Calculated properties

Crystal; Space group; System; Method; Remark; Result
interstitial H near the interface of pseudomorphic Si on Si0.75Ge0.25(001); -; 1.3 Å into the Si from interface 1, bonded to 2 Si at charge +1, bonded to 1 Si at charge -1; hybrid DFT (HSE06); one site in one model; "integrated spin density in charge state 0 1 Bohr magnetons; shortest bond length of the H atom, to Si, charge state 0 1.637 Å; Q(H) from IAO analysis, charge state 0 -0.11 e; maximum on-site spin moment from Hirshfeld partitioning, on Si, charge state 0 0.19 Bohr magnetons"
aqueous half-reaction [VOCl(OH)(H2O)2] + H2O + H⁺ + e⁻ ⇌ [VCl(OH)2(H2O)3]; -; -; LC-ωPBE-D3(BJ)/SMD//B3LYP-D4 with no outer waters; "the same calculation in ωB97M-V/SMD missed its lab check; the method's mean absolute error on like measurements is 0.44 V"; standard reduction potential vs. SHE 0.44 V
bare W(110) surface; -; C atom (bonded to 3 H and Si, and to W of the surface) of intact adsorbed SiMe3(NHSiMe3), coverage 0.88 × 10¹⁴ cm⁻²; PBEsol ΔSCF on r²SCAN+rVV10 geometries; "not checked against measurements; at best metastable, as a reacted form is lower"; core-level C 1s binding-energy shift (relative to C bonded to 3 H and Si in gaseous SiMe3(NHSiMe3), after adding the adsorbate-free surface's work function) -0.80 eV
low-density amorphous InGaZnO₄ (4.75 g/cm³); -; "O atom (neighbours Ga at 1.86 Å (which has 4 O), In at 2.04 Å (5 O), In at 2.12 Å (4 O); 2.6 Å from the defect) at an O vacancy holding one H (charge 0; as H on metal; the missing O was bonded to 2 In and 1 Ga; nearest metals Ga at 1.7 Å, In at 2.7 Å, Zn at 3.3 Å, Ga at 3.3 Å and In at 3.4 Å)"; HSE06 on r²SCAN geometries; a learned potential made the glass; "atomic s spin population ρs in the PAW sphere 0.006 electrons; atomic p spin population (PAW sphere) 0.048 electrons"
aqueous cleavage of the Si-N bond of Si(NH2)3-N(SiH3)2 (a cluster model of silicon nitride) by acetic acid; -; explicit solvation by 3 further H2O, 1 mol dm⁻³ etchant, by an associative mechanism; ωB97M-V/C-PCM//B3LYP-D4; this method missed its lab check; "free energy of adduct intermediate IM3 with respect to the isolated reactants at 25 °C -7.8 kJ mol⁻¹; G(TS4) − G(separated reactants) for Si-N cleavage at 25 °C 67.8 kJ mol⁻¹; Gibbs free energy change from the separated reactants to the product complex at 25 °C -33.2 kJ mol⁻¹"
sapphire (aluminum oxide); -; interstitial Rh atom, N↑ − N↓ equivalent to 0 μB at q = -1 and 1 μB at q = -2; DD-r²SCAN; "the same atoms are lower as another defect; from an extrapolated curve; such values missed their lab check"; "reorganization energy in charge state -2, from the optimized geometry of charge state -1 1.77 eV; SHR in charge state -2, from the geometry of charge state -1 55"
layered Sr-doped Pca2₁ HfO₂, Sr on 6.25% of cation sites filling adjacent cation planes ⊥ b in turn, with compensating vacancies on 3.12% of O sites; -; unstrained Hf₃₀Sr₂O₆₂ supercell; DFT (PBEsol); not checked against measurements; mean electronic dielectric constant 5.01
α-quartz silica; -; complex of Sn at the Si position and Mg at the Si position, N↑ − N↓ equivalent to 0 μB at q = 0 and 1 μB at q = -1; HISS; "it has rearranged away from the named sites; a lower electronic state was found; one vibration describes it poorly; the carrier changes its orbital on the way; such barriers missed their lab check, and real ones can be far lower"; "Marcus electron-capture barrier, q = 0 0.02 eV; Eb,p (classical, CC diagram, q = -1 before capture) 0.11 eV; hole capture barrier from Marcus theory (initial charge state -1) 0.01 eV"
reaction TiI4* + SiH3* → TiI3* + SiH3I* on Si/Ti-terminated C54-TiSi2(131) (axes a < b < c); -; -; optB88-vdW//rev-vdW-DF2; this method puts whole depositions too far uphill; surface reaction energy ΔE, each adsorbate in its own cell 0.43 eV
electron-induced heterolysis RuO₂(OH) → RuO₂⁺ + OH⁻ in the gas phase; -; -; PBE0-D3(BJ)//ωB97X-D3(BJ); not checked against measurements; thermochemical onset at 0 K 11.57 eV
amorphous indium gallium zinc oxide with an atomic ratio of In:Ga:Zn = 5:1:3; -; "O atom (neighbours In at 2.07 Å (which has 5 O), In at 2.09 Å (6 O), In at 2.20 Å (6 O); 3.6 Å from the defect) at an O vacancy (charge 0; the missing O was bonded to 2 In, 1 Ga and 1 Zn; nearest metals In at 1.6 Å, In at 2.0 Å, Zn at 2.5 Å, Ga at 2.8 Å and Zn at 3.6 Å), convolved with a 1 eV broadening function, energies calibrated on the observed peak of ZnO"; LAK with a full core hole on r²SCAN geometries; "such values missed their lab check; a learned potential made the glass"; "O K-edge absorption onset at a cross section of 0.25 Mb 531.28 eV; O K-edge XAS centroid (528–548 eV) 537.96 eV; location of the 1st of 3 maxima in the O K-edge absorption cross-section 533.5 eV; O K-edge NEXAFS peak energy (2nd peak out of 3) 537.5 eV; E_peak (O K-edge absorption, peak 3 of 3) 545.5 eV"
orthorhombic Rh₂Si (rhodium silicide); Pnma; missing Rh atom; r²SCAN + transition-state theory with r²SCAN vibrations; this method missed its lab check on diffusion in compounds; lg D of the migrating defect in the [001] direction (c axis), D in cm² s⁻¹, 300 °C -14.6
the gas-phase dissociation SiMe2(OtBu)⁻ → SiMe(OtBu)⁻ + CH3; -; -; ωB97M-V//ωB97X-D3(BJ); not checked against measurements; reaction energy for dissociation at 0 K 3.18 eV
the gas-phase dissociative electron attachment e⁻ + AlMe3(CO) → AlMe2(CO) + CH3⁻; -; -; ωB97M-V//ωB97X-D3(BJ); not checked against measurements; thermochemical onset at 0 K 3.05 eV
amorphous indium gallium zinc oxide with an atomic ratio of In:Ga:Zn = 1:3:6; -; "O atom (neighbours Zn at 1.96 Å (which has 4 O), Zn at 1.97 Å (4 O), Zn at 1.98 Å (4 O), Zn at 2.10 Å (4 O); 2.47 Å from the defect) at interstitial H (charge 0; as H on metal; nearest metals Zn at 1.7 Å, In at 2.3 Å, Zn at 2.5 Å, Ga at 2.6 Å and Ga at 3.2 Å)"; LAK on r²SCAN geometries; "a learned potential made the glass; the structure isn't a minimum in HSE06; this form is never the stable one in HSE06"; "¹⁷O Fermi contact term -34.9 MHz; ¹⁷O hyperfine tensor eigenvalue closest to zero -21.8 MHz; intermediate-magnitude principal value of the ¹⁷O hyperfine tensor -21.9 MHz; largest-magnitude principal value of the ¹⁷O hyperfine tensor -61.0 MHz"
bare Si(100), with buckled dimers (p(2×2)) versus amorphous SiO2 with 4.1 OH per nm²; -; initial uptake of Si2H6 with no inhibitor, precursor at 10 Pa; transition-state theory on optB88-vdW//r²SCAN+rVV10 (no better than guessing on published processes); "r2SCAN+rVV10 missed its lab check on sticking probabilities; first steps on ideal surfaces, not a film's selectivity; one patch of a glass that a learned potential made; the slab has a lower form; this approach missed its lab check on selectivity"; log₁₀ of the uptake rate on bare Si relative to that on SiO₂ (T = 400 °C) 9.0
reaction [Sb(OH)₃] + H₄SiO₄ ⇌ [Sb(H₃SiO₄)(OH)₂(H₂O)] in aqueous solution; -; ligand, in any protonation state: silicate; r²SCAN-D4/SMD//B3LYP-D4 with 12 explicit outer waters; not checked against measurements, and ωB97M-V/SMD's mean absolute error on binding constants is 1.8 log units; log K value for the reaction at 25 °C -2.4
amorphous indium gallium zinc oxide with an atomic ratio of In:Ga:Zn = 4:1:1; -; In atom (bonded to 5 O at 2.05 to 2.23 Å), pristine structure from quench run 1; DFT (r2SCAN); "such values missed their lab check, which had only other elements; a learned potential made the glass; the sign means little, as η is near 1"; "C_Q(¹¹⁵In) 307 MHz; EFG asymmetry parameter η 0.92"
perovskite phase of CdTiO₃; -; stress-free, space group Pna21, pseudocubic axes a ≤ b ≤ c, single domain at 0 K and fixed strain; DFT-LDA; "the same calculation in r2SCAN+rVV10 missed its lab check; seems to include a switch that may be irreversible; the cell is polar, so this may be a frozen ferroelectric's response"; "εr along b between E = −1 and +1 MV/cm 222; induced dielectric polarization P_ind (E ∥ b, 1 MV/cm) 19.54 μC cm⁻²; charged energy density for a b-axis field of 1 MV/cm 7.70 J/cm³"
SnH(SiH₃)⁻(g) → Sn(SiH₃)(g) + H⁻(g); -; -; ωB97M-V//ωB97X-D3(BJ); not checked against measurements; reaction energy for dissociation at 0 K 3.35 eV
the reaction CH2CHCH2* + O* → CH2CHCH* + OH* on Rh(111); -; -; harmonic transition-state theory on r²SCAN+rVV10//rev-vdW-DF2; "the same calculation in rev-vdW-DF2 missed its lab check on barriers; the slab's lower magnetic state isn't used"; "base-10 logarithm of the per-site forward rate constant in s⁻¹ at 200 °C and unit coverages -1.8; base-10 logarithm of the per-site forward rate constant in s⁻¹ at 300 °C and unit coverages 0.7; base-10 logarithm of the per-site forward rate constant in s⁻¹ at 400 °C and unit coverages 2.6; log10 of the reverse rate constant in s⁻¹ at 300 °C, per site at unit coverages 2.9"
silicon (100)-(2×1) surface with one NH₂ group and one hydrogen atom per dimer and the groups lined up on one side of the row; -; "band of the symmetric Si-C stretch of CH3 bonded to Si (mixed with the bend of NH bonded to two Si; one mode per cell) at the reacting site after the step N-H* + SiMe3(NMe2) → N-SiMe3* + HNMe2, supercell cross-section 1.2 nm²"; rev-vdW-DF2; the product may have lower forms; harmonic vibrational wavenumber ν̃ 581 cm-1
subsurface O_i in Al₃Ti(110) (Al termination); -; 1.4 O nm⁻², minimum-energy site for 2.15 Å ≤ depth ≤ 5 Å; rev-vdW-DF2; this method missed its lab check on pure metals; "O absorption energy relative to H₂O(g) − H₂(g) (negative if exothermic) -0.40 eV; energy relative to the O adatom 1.58 eV"
gas-phase dissociative electron attachment e⁻ + Nb(NtBu)(OH)2 → Nb(NtBu)(OH)⁻ + OH; -; -; r²SCAN-D4//ωB97X-D3(BJ); "not checked against measurements; a ground state's spin is unsure"; thermochemical onset at 0 K 4.42 eV
zinc-blende boron phosphide; -; interstitial Cu atom, defect charge of +1; hybrid DFT (HSE06); -; diagonal element of the isotropic on-site force-constant matrix of Cu 9.8 eV/Å²
a free-standing (110) film of 8 cation layers cut from tetragonal (P42/nmc) ZrO2; -; indexed on a 3.6 × 3.6 × 5.2 Å cell, bare; r²SCAN+rVV10; "not checked against measurements; it may have no barrier to the lower form; only metastable"; "tensile surface stress along the 5.08 Å in-plane lattice vector (compression negative) 4.23 N/m; surface stress in the in-plane direction orthogonal to the 5.08 Å edge of the surface cell (positive values tensile) 8.29 N/m; surface shear stress magnitude along the 5.08 Å cell vector 0.05 N/m"
interstitial O near the interface of orthorhombic HfO2(100) on amorphous SiO2; -; 6.2 Å into the amorphous SiO2 from interface 2, bonded to 2 Si at charge 0, bonded to 2 Si at charge -2, Fermi level at the VBM of orthorhombic HfO2, against O2 molecules; DFT (r2SCAN); "one site in one model; its depth differs with its charge; not checked against measurements"; E^f (q = -2) 5.76 eV
rutile phase of TiO₂; -; (101) film, in-plane strain 25% of that for full clamping to WO₂, space group P1; r²SCAN+rVV10; "not checked against measurements; its symmetry isn't settled"; "⟨Ti–X⟩ bond length 1.958 Å; d_min of Ti bonds 1.904 Å; CN_eff(Ti) 5.9; maximum displacement of titanium atoms from their ideal sites 0.07 Å; maximum displacement of oxygen atoms from their ideal sites 0.02 Å"
gas-phase reaction GeH3(CF3) → GeH2 + CHF3; -; -; ωB97M-V//PBE0-D3(BJ); not checked against measurements; "heat of reaction at 298 K (ΔH, negative if exothermic) 113.2 kJ mol⁻¹; free energy change ΔG for the reaction at 298 K, 1 bar 67 kJ mol⁻¹; free energy change ΔG for the reaction at 500 K, 1 bar 36 kJ mol⁻¹; free energy change ΔG for the reaction at 700 K, 1 bar 7 kJ mol⁻¹"
wurtzite Al₀.₆₇Sc₀.₃₃N(0001) film sandwiched between two Al(111) electrodes under short-circuit boundary conditions; -; 8 cation planes thick, ordered alloy with zigzag chains of the rarer cation, fcc Al strained to fit the film, abrupt single-domain model, with 1/3 O added for each outermost cation at its top interface, polarized away from the top interface, at the interface that the polarization points away from; r²SCAN+rVV10; "not checked against measurements; an electrode reconstructed"; "distance between the film's outermost cation plane and the first electrode plane 3.08 Å; buckling of the first electrode layer 1.30 Å; areal Bader charge density of the nearer half of the electrode 11.05 e/nm²; ⟨q_Bader⟩ of the film's outermost N atoms -2.23 e; ⟨q_Bader⟩ of the film's outermost O atoms -1.76 e; maximum vertical offset Δz of the film's N from its outermost cations (positive toward the electrode) 0.67 Å"
amorphous indium gallium zinc oxide with an atomic ratio of In:Ga:Zn = 2:1:2; -; "Zn atom (bonded to 4 O; 3.68 Å from the defect) at an O vacancy (charge 0; the missing O was bonded to 1 In, 1 Ga and 1 Zn; nearest metals Ga at 1.5 Å, Zn at 1.6 Å, In at 2.2 Å, Zn at 3.3 Å and Zn at 3.4 Å)"; DFT (r2SCAN); "such values missed their lab check; a learned potential made the glass"; "⁶⁷Zn quadrupole coupling constant (C_Q) -20.8 MHz; EFG asymmetry parameter η 0.79"
bare Ru(0001) compared with AlN(0001) (0.75 ML NH₂ and 0.25 ML NH₃ on the top-layer Al sites); -; initial uptake of (benzene)(1,3-cyclohexadiene)ruthenium with no inhibitor, precursor pressure at the surface 10 Pa; transition-state theory on optB88-vdW//r²SCAN+rVV10 (no better than guessing on published processes); "r2SCAN+rVV10 missed its lab check on sticking probabilities; first steps on ideal surfaces, not a film's selectivity; this approach missed its lab check on selectivity; uptake on AlN may be too low; uptake on Ru(0001) may be too high"; "log10 of the ratio of the uptake rate on Ru(0001) to that on AlN at 250 °C 21.6; log10 of the ratio of the uptake rate on Ru(0001) to that on AlN at 350 °C 18.5"